HSE06 predicts that AgInSe2 (R-3m) (remark: doubtful: it includes the strain energy of another functional's geometry) has a formation energy of -0.4 eV/atom. In experiments on AgInSe2 (I-42d), the formation enthalpy is -241.8 kJ/mol.
r²SCAN+rVV10+SOC predicts that a (11-20)-oriented ordered PbS0.5Te0.5 surface (R3m, no. 160) (6.4-Å-thick slab) has an electron affinity of 3.7 eV.
r2SCAN gives a (010) film of VMo3 (about 9 Å thick ({110} on the underlying cubic axes), with Ta for the outermost V) a work function of 4.8 eV.
r²SCAN+SOC gives a neutral Vac_Pd center (next to 5 Au, 4 Pd and 3 Sc) in Au5Pd5Sc2 (C2/m, no. 12) (36-atom supercell, referenced to the pure elements) (remark: doubtful: it includes the strain energy of another functional's geometry) a formation energy of 1.5 eV.
PBEsol predicts that a (11-20)-oriented Ga2CuInO4 surface (P-6m2, no. 187) (6.0-Å-thick slab) (remark: doubtful: the cells may differ in a second way, such as a distortion that only some of them made, so their differences needn't come from the stated change) has an ionization potential of 4.8 eV.
mBEEF gives a (1 0 0)-oriented ordered AlP0.4Sb0.6 surface (I-4m2, no. 119) (6.2-Å-thick slab) an ionization potential of 5.2 eV.
MS1 predicts that a (1 1 0)-oriented AlZnTi2 surface (P4/mmm, no. 123) (9.9-Å-thick slab) has a work function of 4.0 eV.
PBEsol predicts that Cu3CaSi2Ge2O12 (C2/m, no. 12) has a magnetic moment of 0.1 μB/atom.
r2SCAN gives a neutral Vac_Cs center in CrLiCs2I6 (P-3m1, no. 164) (30 atoms per supercell) (remark: doubtful: the moment doesn't fit the electron count, so bands are partly filled on this k-mesh) a computed widest gap near the Fermi level of 1.312 eV and a computed gap between filled and empty levels of 0.000 eV.
r2SCAN predicts that the (101) surface of Ca5Ag4Zn (P4/mmm) (10.7 Å film) has a surface energy of 0.9 J/m2.
vdW-DF2 predicts that a (1 0 1)-oriented Fe2Si surface (P4/mmm, no. 123) (10.5-Å-thick slab) (remark: doubtful: it includes the strain energy of another functional's geometry) has a surface energy of 1.8 J/m2.
PBEsol gives a (110) film of TiMnRhGe (about 13 Å thick, with Pb for the outermost Ge) a density of states within about 0.2 eV of the Fermi level of 0.597 states/eV per atom, a spin polarisation near the Fermi level of -36.11 % and a largest spin moment on one atom of 2.602 μB.
LDA predicts that a neutral Vac_Ni center (site 2 of 3) in Ni3Ca2P4 (P-4m2, no. 115) (36 atoms per supercell) has a density of states within about 0.4 eV of the Fermi level of 0.491 states/eV per atom.
LDA (VWN) predicts that ZnLiRuZr3 (I4/mmm, no. 139) has a density of states within about 0.4 eV of the Fermi level of 0.780 states/eV per atom.
PET-MAD-S 1.6 (machine-learned potential) gives ordered Cd0.8Zn0.2S0.2Te0.8 (Imm2, no. 44) a bulk modulus of 43 GPa.
PBEsol predicts that the (100) surface of PtIn5 (I4/mcm) (3.5 Å film) has a density of states within about 0.2 eV of the Fermi level of 0.561 states/eV per atom.